crystal  theory  remark  thermochemical threshold at 0 K [eV]
dissociative electron attachment to gas-phase WH<sub>2</sub>Cl<sub>3</sub> yielding Cl⁻ and WH<sub>2</sub>Cl<sub>2</sub>  PBE0-D3(BJ)//ωB97X-D3(BJ)  not checked against measurements; a structure keeps a stray imaginary mode  0.08